Formula & Case & Functional & Remark & Reaction energy for separately adsorbed reactants and products [eV] \\
\hline
reaction AlH(CH3)2* → Al(CH3)2* + H* on Al-terminated θ-CuAl2(001) precovered with 2.2 hfac per nm² & 1.83 nm² cell, hfac: hexafluoroacetylacetonate & r2SCAN+rVV10//rev-vdW-DF2 & this method puts whole depositions too far uphill; the layer rearranges into a lower form than its reference; the layer has a lower arrangement that the search missed; the search may have missed a lower arrangement of the layer & 0.09 \\
surface reaction IrH(PF$_3$)$_4$_ads → Ir(PF$_3$)$_4$_ads + H_ads on Ir(111) with 5.0 × 10¹⁴ cm⁻² of preadsorbed O & 1.61 nm² cell & optB88-vdW//rev-vdW-DF2 & this method puts whole depositions too far uphill; a pose with a barely broken bond is lower; an adsorbed state may be short-lived & 0.43 \\
bond-breaking step CO$_2$* → CO* + O* on oxygen-precovered rhodium (111), 9.9 O nm⁻² & 1.01 nm² cell & rev-vdW-DF2 & not checked against measurements; the layer rearranges into a higher form than its reference, and a lower one may exist; the search may have missed a lower arrangement of the layer & 1.16 \\
reaction of adsorbed Co(tmeda)Cl$_2$ with adsorbed SiH$_3$ to give adsorbed Co(tmeda)Cl and adsorbed SiH$_3$Cl on Co/Si-terminated CoSi$_2$(110) & tmeda: tetramethylethylenediamine & rev-vdW-DF2 & this method puts whole depositions too far uphill & 0.29 \\
SiBrCH$_3$* dissociation into CH$_3$* and SiBr* on Mo(110) & - & RPBE//rev-vdW-DF2 & not checked against measurements & -0.74 \\
reaction Ti(N(CH3)2)2Cl2* + H* → Ti(N(CH3)2)Cl2* + HN(CH3)2* on Si-terminated C49-TiSi2(021) (axes a < c < b) & - & optB88-vdW//rev-vdW-DF2 & this method puts whole depositions too far uphill & 0.11 \\
CH$_3$CCH(ads) → CH$_3$CC(ads) + H(ads) on RuAl(110) with mixed Al/Ru termination & - & r2SCAN+rVV10//rev-vdW-DF2 & not checked against measurements; the slab's lower magnetic state isn't used & 0.18 \\
cleavage of hydrogen from surface-bound CH$_3$C(CH$_2$)NC(CH$_3$)NCH(CH$_2$)CH$_2$, with CH$_2$CH(CH$_2$)NC(CH$_3$)NC(CH$_2$)CH$_2$ and H both staying adsorbed, on NiAl(100) terminated by aluminum & - & rev-vdW-DF2 & not checked against measurements & -0.52 \\
reaction Ni(tmeda)Cl2* + SiCl3* → Ni(tmeda)Cl* + SiCl4* on Ni/Si-terminated NiSi(010) (axes b < a < c) & tmeda: tetramethylethylenediamine & r2SCAN+rVV10//rev-vdW-DF2 & this method puts whole depositions too far uphill & 0.64 \\
bond scission of adsorbed CH$_3$CH(CH$_3$)OH that gives CH$_3$CH(CH$_2$)OH* and H* on platinum (111) & - & optB88-vdW//rev-vdW-DF2 & not checked against measurements & 0.01 \\